Simulation summary

1. gaseous Ta(O)H, name: hydridooxotantalum: ωB97X-D3(BJ) (remark: a ground state's spin is unsure) mode 1 harmonic frequency (3 modes sorted low to high) 549 cm^-1, mode 2 harmonic frequency (3 modes sorted low to high) 1041 cm^-1, mode 3 harmonic frequency (3 modes sorted low to high) 1833 cm^-1
2. cubic yttrium oxide, substitutional Si impurity at the Y site (Si_Y), charge -1, C1 symmetry, local vibrational mode: the 2nd highest of 3, mainly a stretch of O-Si: PBEsol at r2SCAN's lattice (remark: its lab check passed, but had no case like this) wave number within the harmonic approximation 721 cm^-1